Calculated properties

Q: What does PET-MAD-S 1.6 (machine-learned potential) give for intermetallic ScZrMo4 (#216)?
A: The polycrystalline longitudinal elastic wave velocity v_l is 5.351 km/s, the speed of sound (shear waves, polycrystal) is 2.830 km/s and the Debye characteristic temperature from elastic data is 357.7 K.